Simulation summary

Calculations on the zinc mercury telluride Zn2HgTe3 (space group I212121) with rVV10 (remark: doubtful: it includes the strain energy of another functional's geometry) yield an energy relative to the composition-weighted average of ZnTe and HgTe in their P6422 forms of 9.722 meV per atom.